First-principles data

[r2SCAN+rVV10] Cd2ZnTe3 (C2, No. 5): mass per unit volume = 5.77 g cm⁻³, energy above the lowest-energy combination of other phases = 6 meV atom⁻¹, cohesive energy per atom = 2.49 eV atom⁻¹
[r2SCAN+rVV10] Rb2BiSe6 (R-3, No. 148): net spin moment = 0.00 Bohr magnetons per atom
[r2SCAN+rVV10] CsCu3ZnTe3 (R3m, No. 160): net spin moment = 0.00 Bohr magnetons per atom
[r²SCAN] WMoO6 (Pc, No. 7): optical permittivity ε_opt = 5.63